Computed values

Within r2SCAN, indium replacing aluminum (In_Al) (11-fold site) in Ba7Al13 (P-3m1) (1 of 26 replaced) is found to have a substitution energy of -0.3 eV.
Within PBEsol, copper replacing silver (Cu_Ag) in MgTiAuAg (F-43m) (1 of 8 replaced) is found to have a substitution energy of 0.0 eV.
Barium replacing cesium (Ba_Cs) in Cs2PdF4 (P4/mmm) (1 of 8 replaced) was studied in LDA (remark: doubtful: it includes the strain energy of another functional's geometry), where its substitution energy equals -2.0 eV.
Within r2SCAN, Nb substituting for Ca in cubic CaSiO3 perovskite (Pm-3m) (1 in 8) (remark: doubtful: the run may have ended in a false, metastable or unconverged electronic or spin state) is found to have a substitution energy of 7.8 eV.
Sn substituting for Ga in Co2Ga2Ge (P-3m1) (1 in 12) was studied in HSE06 (remark: doubtful: it includes the strain energy of another functional's geometry), where its substitution energy equals 0.5 eV.
Within HSE06, ruthenium replacing iron (Ru_Fe) (site 1 of 2) in orthorhombic FeSi2 (1 of 8 replaced) is found to have a substitution energy of -1.6 eV.
Within HSE06, Co substituting for Ag in AgAlO2 (Pna21) (1 in 8) (remark: doubtful: it includes the strain energy of another functional's geometry) is found to have a substitution energy of -0.5 eV.
Within r2SCAN+rVV10, lithium replacing selenium (Li_Se) (site 1 of 2) in 3R-InSe (1 of 14 replaced) (remark: doubtful) is found to have a substitution energy of 1.7 eV.
Germanium replacing gallium (Ge_Ga) in chalcopyrite AgGaTe2 (1 of 8 replaced) was studied in r2SCAN+SOC (remark: doubtful: it includes the strain energy of another functional's geometry), where its substitution energy equals 1.5 eV.
Gold replacing platinum (Au_Pt) (site 1 of 3) in Sr2HfPt4Ge3 (C222) (1 of 12 replaced) was studied in r2SCAN, where its substitution energy equals 0.8 eV.
Within r2SCAN+rVV10, tungsten replacing bismuth (W_Bi) in Bi2Ge3O9 (P63/m) (1 of 4 replaced) is found to have a substitution energy of 2.3 eV.
Lead replacing magnesium (Pb_Mg) in BaMg2Ge2 (I4/mmm) (1 of 10 replaced) was studied in optB88-vdW, where its substitution energy equals 1.0 eV.
Germanium replacing antimony (Ge_Sb) (next to 3 Pt) in Ba2PtCuSb2 (P-6m2) (1 of 8 replaced) was studied in BLYP (remark: doubtful: it includes the strain energy of another functional's geometry), where its substitution energy equals 0.5 eV.
Within r2SCAN+D3(BJ)-ATM, carbon replacing nitrogen (C_N) (site 5 of 7) in InGa2Al4N7 (R3m) (1 of 21 replaced) is found to have a substitution energy of 3.7 eV.
Within PET-OMAD-S (machine-learned potential), bromine replacing selenium (Br_Se) in Sc5CSe4 (I4/m) (1 of 12 replaced) is found to have a substitution energy of 1.1 eV.
Silver replacing germanium (Ag_Ge) in PdNiGe (P4/nmm) (1 of 8 replaced) was studied in LDA (remark: doubtful: it includes the strain energy of another functional's geometry), where its substitution energy equals 2.3 eV.
Calcium replacing magnesium (Ca_Mg) in MgY2Rh (P4/mmm) (1 of 8 replaced) was studied in PET-OMat-S (machine-learned potential), where its substitution energy equals 0.8 eV.
Within r2SCAN+rVV10, silver replacing gallium (Ag_Ga) in L12 Fe3Ga (Pm-3m) (1 of 8 replaced) is found to have a substitution energy of 2.1 eV.
Lead replacing antimony (Pb_Sb) in Zr6PtSb2 (P31m) (1 of 12 replaced) was studied in HSE06, where its substitution energy equals 1.5 eV.
Within r2SCAN, barium replacing cesium (Ba_Cs) in CsGdS2 (R-3m) (1 of 7 replaced) (remark: doubtful: it includes the strain energy of another functional's geometry) is found to have a substitution energy of -0.2 eV.
Within WC, As substituting for Ge in Sc10Ge3Te3 (P31m) (1 in 9) (remark: doubtful: it includes the strain energy of another functional's geometry) is found to have a substitution energy of -0.7 eV.
Within HSE06, Pb substituting for Ba (site 2 of 2) in Ba2BiNbO6 (C2/c) (1 in 8) is found to have a substitution energy of 3.8 eV.
W substituting for V in HfVGa (I4/mmm) (1 in 10) was studied in SCAN+rVV10 (remark: doubtful: it includes the strain energy of another functional's geometry), where its substitution energy equals 0.1 eV.
Platinum replacing indium (Pt_In) in pyrochlore In2Si2O7 (1 of 8 replaced) was studied in r2SCAN+D3(BJ)-ATM, where its substitution energy equals 4.7 eV.
Gallium replacing gold (Ga_Au) (13-fold site) in Ni3Au4 (I4/mmm) (1 of 20 replaced) was studied in optPBE-vdW (remark: doubtful: it includes the strain energy of another functional's geometry), where its substitution energy equals -0.7 eV.
Within PET-OMat-S (machine-learned potential), Cu substituting for Co (next to 4 Co, 2 Ir and 6 Ni) in IrCo6Ni5 (Cmmm) (1 in 18) is found to have a substitution energy of 0.2 eV.
Copper replacing rhodium (Cu_Rh) in Rh2Pd (I4/mmm) (1 of 18 replaced) was studied in OFR2 (remark: doubtful: it includes the strain energy of another functional's geometry), where its substitution energy equals 0.1 eV.
As substituting for P (site 2 of 4) in SrP3 (C2/m) (1 in 24) was studied in BEEF-vdW, where its substitution energy equals 0.3 eV.
Within GAM, zinc replacing mercury (Zn_Hg) in Cu2HgSnTe4 (I-42m) (1 of 4 replaced) (remark: doubtful: it includes the strain energy of another functional's geometry) is found to have a substitution energy of -0.5 eV.
Sulfur replacing tellurium (S_Te) (site 2 of 7) in HfPd3Te7Se (P3m1) (1 of 21 replaced) was studied in r2SCAN (remark: doubtful: it includes the strain energy of another functional's geometry), where its substitution energy equals 0.2 eV.
Within HSE06, In substituting for Sn in Mg2CoSn (P63/mmc) (1 in 8) (remark: doubtful: it includes the strain energy of another functional's geometry) is found to have a substitution energy of 0.7 eV.
Ge substituting for C (site 1 of 6) in Nb2WSi3C6 (P3m1) (1 in 24) was studied in r2SCAN+SOC (remark: doubtful: it includes the strain energy of another functional's geometry), where its substitution energy equals 3.4 eV.